- amorphous Al2O3 on amorphous In3GaZn2O8, Zn atom (bonded to 4 O at 1.92 to 2.20 Å; 2.9 Å from the defect's centre; 1.8 Å into the amorphous In3GaZn2O8 from the interface) at an In vacancy with added H (charge 0; 1.7 Å into the amorphous In3GaZn2O8 from the interface) in a stack: r2SCAN ΔSCF on HSE06 geometries (remark: atoms' shifts narrowly missed their lab check; one small model of the interface) Zn 2p binding energy shift relative to the average inside the defect-free amorphous In$_{3}$GaZn$_{2}$O$_{8}$ 0.18 eV
- the reaction HI* + O* → OH* + I* on Si/Ti-terminated Ti5Si3(0001): rev-vdW-DF2 (remark: not checked against measurements; the program warned about an electronic state; an adsorbed atom has sunk below the surface) energy change of the surface reaction, each species adsorbed on its own -0.98 eV
- cubic tantalum(IV) carbide (TaC) (space group Fm$\bar{3}$m), $\mathrm{In_{C}}$, element-rich limits at μ$_{i}$ = μ$_{i}$(pure element) or where a vacancy formation energy reaches zero, other compounds neglected: PBEsol on r2SCAN geometries (remark: not checked against measurements) In impurity formation energy in the Ta-rich limit, referenced to bulk In 7.71 eV, In impurity formation energy in the C-rich limit, referenced to bulk In 8.14 eV
- HfO$_{2}$ in the antipolar Pbca structure, dual-substituted on the cation sublattice with 6.25% Y and 3.12% W, relaxed lattice parameters and positions (zero stress), one Hf$_{29}$Y$_{2}$WO$_{64}$ SQS, no configurational averaging: HSE06 on r2SCAN+rVV10 geometries (remark: not checked against measurements) highest occupied level relative to that of the polar Pca2_1 phase, aligned at the anions -0.13 eV, conduction-band offset relative to the polar Pca21 phase (anion-aligned) -0.06 eV
- gas-phase reaction SnCl$_{4}$ + HBr → SnBrCl$_{3}$ + HCl: transition-state theory with Eckart tunneling on CCSD(T)//ωB97X-D3(BJ) (remark: the same calculation in ωB97M-V missed its lab check on rates; its basis overbinds saddles with such heavy atoms, so the barrier is probably too low) log10 of the high-pressure-limit rate constant (cm³ molecule⁻¹ s⁻¹) at 100 °C -23.6, log10 of the high-pressure-limit rate constant (cm³ molecule⁻¹ s⁻¹) at 200 °C -21.3, log10 of the high-pressure-limit rate constant (cm³ molecule⁻¹ s⁻¹) at 300 °C -19.8, log10 of the high-pressure-limit rate constant (cm³ molecule⁻¹ s⁻¹) at 400 °C -18.7
- cubic iridium (Ir) (space group Fm$\bar{3}$m), interstitial-substitutional C-F pair, with F replacing Ir and displaced from the ideal lattice site,, 108-site supercell, C–F distance 2.44 Å, no shared host neighbors, C coordinated by 5 Ir and F by 3 Ir: PBEsol on rescaled r2SCAN geometries (remark: not checked against measurements; may include binding to the vacancy beside F; the interaction reaches far, so further shells and periodic images may matter) E$_{b}$ (positive if bound) 1.035 eV
- corundum (aluminum(III) oxide), $\mathrm{Ru_{i}}$, charge 0, spin 1, about S6 symmetry, nucleus: Al with 6 O at 1.85 to 2.01 Å, 2.81 Å from the atom with the most spin, mean of 6 alike: DD-PBE0 on HSE06 geometries (remark: the ground state is unsure; the isotropic part lacks core polarization) isotropic ²⁷Al HFCC -1.84 MHz, ²⁷Al anisotropic hyperfine constant b (A∥ = a + 2b) 0.71 MHz
- reaction TiI* → Ti* + I* on Al-terminated γ-TiAl(110) precovered with 17.5 Al per nm², lateral cell area: 1.37 nm²: rev-vdW-DF2 (remark: this method puts whole depositions too far uphill) energy change of the surface reaction, each species adsorbed on its own 0.64 eV
- amorphous indium gallium oxide with an atomic In:Ga ratio of 1:1, In atom (bonded to 6 O; 3.03 Å from the defect) at an O vacancy holding two H (charge +2; as one H on metal and a hydroxyl; the missing O was bonded to 2 In and 1 Ga; nearest metals Ga at 1.8 Å, In at 2.3 Å, In at 2.9 Å, In at 3.7 Å and Ga at 3.7 Å): r2SCAN (remark: not checked against measurements; a learned potential made the glass; without the cell's charged background, about 0.2 eV higher per unit of positive charge; with the core hole its sign may differ) initial-state In 1s core-level binding energy shift relative to the In average in the defect-free film 0.59 eV, initial-state In 1s core-level shift (CLS) from the same atom's binding energy in the pristine structure 0.31 eV
- Nb_In defect in a free-standing InSe monolayer: r2SCAN+rVV10 + spin-orbit coupling (remark: such values missed their lab check) (−/0) thermodynamic transition level above the valence band edge 2.23 eV, (−/0) thermodynamic transition level below the conduction band edge -0.19 eV, ε(0/-1) − E$_{vac}$ -4.01 eV
- tetragonal hafnium(IV) silicate (HfSiO$_{4}$) (space group I4$_{1}$/amd), $\mathrm{V_{O}}$–$\mathrm{Si_{Hf}}$ center, -1 charge state, S = 1/2, symmetry close to C1: HSE06 total hafnium spin population 0.02 electrons, total oxygen spin population 0.32 electrons, total silicon spin population 0.66 electrons
- zinc blende ZnS (space group F$\bar{4}$3m), $\mathrm{Ag_{Zn}}$, total magnetic moment 1 μB for q = 0 and 0 μB for q = -1: r2SCAN + one-dimensional multiphonon theory with HSE06 coupling (remark: from an extrapolated curve; other routes probably dominate; such values missed their lab check badly, and real capture can be far faster) hole capture cross section by direct multiphonon emission at 300 K for the defect in charge state -1 1.2e-14 cm²
- rutile SnO2 (space group P42/mnm), Os on Sn's site, net spin 2 μB at charge +2 and 3 μB at charge +1, in a metastable form at charge +2: DD-r2SCAN (+/2+) thermodynamic transition level above the valence band edge 1.07 eV, (+/2+) thermodynamic transition level below the conduction band edge 2.92 eV
- beta-gallium sesquioxide, $\mathrm{Rh_{Ga}}$, oct. Ga site, uncharged, defect conc. 1E20/cm³, direction-averaged: HSE06 (partly with r2SCAN force constants) + T-matrix and Boltzmann transport (remark: the same calculation in r2SCAN missed its lab check) κ$_{lat}$ at 300 K with the defects modeled as pure mass disorder 15.9 W/m-K, lattice thermal conductivity κ$_{L}$ at 300 K including only the force-constant perturbation of the defect 15.7 W/m-K
- O vacancy next to 2 substitutional N on 2 neighboring O sites, near the interface of amorphous ZrO$_{2}$ on amorphous Al$_{2}$O$_{3}$, a-Al$_{2}$O$_{3}$ side of interface 1, d = 0.1 Å: HSE06 (remark: one site in one model; involves a charge at which two N have bonded as N2 or its anion) net spin magnetic moment in charge state +3 1 μ_B, largest Hirshfeld atomic magnetic moment, on N, in charge state +3 0.54 μ_B
- V_As near the interface of Al$_{2}$O$_{3}$ with cation-terminated In$_{0.5}$Ga$_{0.5}$As(001), interface 1, upper (001) surface of In$_{0.5}$Ga$_{0.5}$As, cation-terminated, adjoining Al$_{2}$O$_{3}$: site 7.9 Å within In$_{0.5}$Ga$_{0.5}$As, bonded to 2 Ga + 2 In: r2SCAN (remark: one site in one model; one charge is only metastable; the same calculation in HSE06 missed its lab check) E(+1/0) − E$_{V}$, with E$_{V}$ of In$_{0.5}$Ga$_{0.5}$As 0.49 eV
- Si$_{0.5}$Ge$_{0.5}$(100) 2×1 with a single F bonded to each dimer atom, etch step (*Ge)GeF3 → *GeF + GeF2(g) (GeF2 leaving; once the site has reacted with 2 F2), A = 1.22 nm² per surface cell: rev-vdW-DF2//r2SCAN+rVV10 (remark: r2SCAN+rVV10 missed its lab check on barriers; one random arrangement of the alloy; other bonds change too) E$_{act}$ 0.88 eV, E$_{TS}$ − E$_{intermediate}$ for the reverse step 0.85 eV, overall activation barrier including product desorption (maximum energy increase from any state to a subsequent one) 0.99 eV
- alpha-cristobalite SiO$_{2}$(101) with mixed OSiMe3/OH termination (2.4 and 2.4 groups/nm², respectively), band of the rock of CH3 bonded to Si (mixed with the antisymmetric Si-C stretch of CH3 bonded to Si; motion of the slab's own bonds; the 3rd highest in wavenumber of 3 such; 9 modes per cell), A$_{cell}$ = 1.6 nm²: r2SCAN+rVV10 (remark: one of several forms of this termination; less sure, as it couples to atoms that were held) relative weight of the specified vibration in the band 46 %
- rhombohedral barium metatitanate, $\mathrm{Pt_{Ba}}$: r2SCAN with HSE06 band edges (remark: spin-orbit coupling matters here, and is left out; less sure for a partly filled d or f shell; an unsure finite-size correction; the carriers may be the host's own; a charge may not be stable; the host's gap is unsure) (5+/6+) thermodynamic transition level above the valence band edge 0.39 eV, (5+/6+) thermodynamic transition level below the conduction band edge 3.57 eV
- tetragonal (P42/nmc) HfO2 with Al on 3.12% of the cation sites and P on 3.12% of the cation sites, stress-free, one quasi-random Hf30AlPO64 cell: r2SCAN+rVV10 (remark: the tetragonal cell is distorted, and is tetragonal only on average) ECN(Al) 4.8, mean bond length around Al 1.887 angstrom, ECN(Hf) 6.5, mean bond length around Hf 2.124 angstrom, ECN(P) 4.0, mean bond length around P 1.560 angstrom
- SiHI$_{2}$–H bond-breaking step SiH$_{2}$I$_{2}$* → SiHI$_{2}$* + H* on Si-terminated t-MoSi$_{2}$(112) with 1.8 C$_{6}$H$_{6}$ nm⁻² preadsorbed, lateral cell area: 1.65 nm²: rev-vdW-DF2 silicon-hydrogen distance in the activated complex (bond being broken) 1.56 angstrom, magnitude of the TS imaginary frequency with the slab atoms held fixed 135 cm⁻¹, net Bader charge of the adsorbate at the transition state -0.23 e, change in forward activation energy on including zero-point energy -0.07 eV
- a-As$_{2}$Se$_{3}$, one CH4 molecule, most favorable site in one cell, center to nearest glass atom 2.57 Å before insertion, shortest contact after insertion 2.80 Å for H–Se, no thermal motion: r2SCAN+rVV10 (remark: a learned potential made the glass) harmonic vibrational frequency of the guest's highest mode with the glass atoms frozen 3130 cm⁻¹, 2nd largest harmonic wavenumber of the guest species with the host immobilized 3120 cm⁻¹, 3rd highest harmonic vibrational wavenumber of the guest in the rigid glass 3100 cm⁻¹, rigid-host harmonic frequency ω of guest mode 4 (in descending order of frequency) 2980 cm⁻¹, rigid-host harmonic frequency ω of guest mode 5 (in descending order of frequency) 1520 cm⁻¹, rigid-host harmonic frequency ω of guest mode 6 (in descending order of frequency) 1510 cm⁻¹
- (110) SrTiO$_{3}$/SrHfO$_{3}$ perovskite SL, space group P21, fully relaxed cell, 3/1 cation-plane repeat: r2SCAN+rVV10 (remark: not checked against measurements) effective co-ordination number of titanium 5.7, largest Ti displacement magnitude u$_{max}$ from ideal positions 0.17 angstrom, mean bond distance around Hf 2.048 angstrom, shortest Hf–X bond (X = any bonded atom) 2.017 angstrom, effective co-ordination number of hafnium 6, largest Hf displacement magnitude u$_{max}$ from ideal positions 0.03 angstrom
- Si$_{3}$H$_{8}$* → SiH$_{3}$SiHSiH$_{3}$* + H* on Br-precovered, Si-terminated Mo$_{3}$Si(110) (7.4 Br/nm²), lateral cell area: 1.35 nm²: optB88-vdW//rev-vdW-DF2 (remark: the same calculation in rev-vdW-DF2 missed its lab check on clean surfaces' barriers; it may split as it lands; the saddle has no imaginary mode on a rigid slab) reaction barrier measured from the adsorbed reactant 1.28 eV